{"formula": "amorphous Ga-Zn-O with Ga:Zn = 2:1", "case": "Zn atom (neighbours O at 1.93, 1.97 and 2.05 Å; H at 1.63 Å; nearest metal Ga at 2.71 Å; 1.63 Å from the defect) at interstitial H (charge -1; as H on metal; nearest metals Zn at 1.6 Å, Ga at 1.9 Å, Ga at 2.9 Å, Ga at 2.9 Å and Ga at 3.0 Å)", "xc": "LAK on r2SCAN geometries", "remark": "such values missed their lab check; a learned potential made the glass; usually not the lowest form at this charge", "quadrupole coupling C_Q of ⁶⁷Zn [MHz]": 25.9, "field-gradient asymmetry η": 0.81}